Calculations on Al5In3As3Sb5 (R3m) with rVV10 (remark: doubtful: it includes the strain energy of another functional's geometry) yield an energy of formation of -0.2 eV/atom.

With HSE, we obtain for SrMg2O3 (Immm) an energy of formation of -2.8 eV/atom.

Calculations on W5AlTa4 (P4/mmm) with r²SCAN yield an energy of formation of 0.0 eV/atom.

With SOGGA11, we obtain for HMnOI (Cmc21) (remark: doubtful: it includes the strain energy of another functional's geometry) an energy of formation of -0.6 eV/atom.